Pd15NbHf2Si3 [Cmmm, no. 65]; HSE06 hybrid DFT (remark: doubtful: it includes the strain energy of another functional's geometry); mixing energy relative to NbPd5Si and HfPd5Si in the P4/mmm structure: 3.428 meV/atom